Formula & System & Theory & Remark & Result \\
\hline
reaction Ru(chd)(CO)3* → Ru(chd)(CO)2* + CO* on Ru(0001) precovered with 10.1 H per nm² & 1.59 nm² cell, chd: 1,3-cyclohexadiene & rev-vdW-DF2 & this method missed its lab check on clean surfaces' barriers; the search may have missed a lower arrangement of the layer; no saddle was found on the path & activation energy along the proposed path, from the adsorbed reactant 0.10 eV; peak energy of the proposed reaction pathway with respect to the gaseous reactant -3.03 eV; difference in the proposed energy profile's maximum, precovered minus clean surface, with the gas phase as energy zero 0.51 eV \\
elementary step H$_{2}$* → 2H* on Mo(110) in the presence of 4.5 N(CH$_{3}$)$_{2}$* per nm² & supercell area of 1.12 nm² & RPBE//rev-vdW-DF2 & it may split as it lands; the layer rearranges into a higher form than its reference, and a lower one may exist; no saddle, as the path falls straight to the products & activation energy along the proposed path, from the adsorbed reactant 0.28 eV \\
surface reaction Al(CH$_{3}$CH(CH$_{2}$)CH$_{3}$)(CH$_{3}$)(ads) → Al(CH$_{3}$)(ads) + CH$_{3}$CH(CH$_{2}$)CH$_{3}$(ads) on the Al termination of Al$_{3}$Ta(110) & - & optB88-vdW//rev-vdW-DF2 & the same calculation in rev-vdW-DF2 missed its lab check; no saddle was found on the path; the top lies below the separated reactants or products & activation energy along the proposed path, from the adsorbed reactant 0.08 eV \\
CHOH* dissociation to COH* + H* at the (211) surface of rhodium & - & RPBE//rev-vdW-DF2 & no saddle, as the path falls straight to the products & activation energy along the proposed path, from the adsorbed reactant 0.50 eV \\
surface dissociation step AlH$_{2}$Cl* + * → AlH$_{2}$* + Cl* on Al/Ni-terminated NiAl(110) & - & rev-vdW-DF2 & this method missed its lab check; no saddle was found on the path & activation energy along the proposed path, from the adsorbed reactant 0.48 eV; peak energy of the proposed reaction pathway with respect to the gaseous reactant -1.49 eV \\
the reaction Mo(CO)6* → Mo(CO)5* + CO* on Si-terminated tetragonal MoSi2(112) precovered with 15.7 Si per nm² & 1.65 nm² cell & r²SCAN+rVV10//rev-vdW-DF2 & the same calculation in rev-vdW-DF2 missed its lab check on clean surfaces' barriers; the surface itself rearranges; the layer rearranges into a lower form than its reference; the barrier may be far too high, as the path may not begin at the reactant's lowest pose; the search may have missed a lower arrangement of the layer; the layer is metastable; the barrier may be far too high, as the top wasn't joined to the reactant; no saddle, as the path falls straight to the products & activation energy along the proposed path, from the adsorbed reactant 0.43 eV; E$_{max}$(proposed path) − E(separately adsorbed products) 0.82 eV \\
reaction Ir(Cp)* → Ir* + (Cp)* on Ir(211) & - & RPBE//rev-vdW-DF2 & no saddle, and the path may rise further & activation energy along the proposed path, from the adsorbed reactant 0.66 eV \\